Computed values

crystal & symmetry & system & method & remark & result \\
\hline
zinc tungsten oxide (Zn2WO4) & C2/c & (001) facet, thickness t = 8.7 Å & hybrid DFT (HSE06) & doubtful: the cells may differ in a second way, such as a distortion that only some of them made, so their differences needn't come from the stated change & theoretical minimum direct band gap 2.772 eV \\
tantalum niobium cobalt silicide (Ta3NbCo2Si4) & C2 & - & PET-OMat-S (machine-learned potential) & - & modulus of rigidity (Hill average) 129.0 GPa; Young's modulus (Voigt–Reuss–Hill average) 322.5 GPa; highest Gamma-point phonon wavenumber of the calculated cell 485.8 cm-1; energy of mixing ΔE_mix (reference states: Nb2CoSi2 and Ta2CoSi2, both in space group Immm) -1.231 meV/atom; Hill-averaged Poisson ratio 0.250; polycrystalline longitudinal sound velocity 6.170 km s⁻¹ \\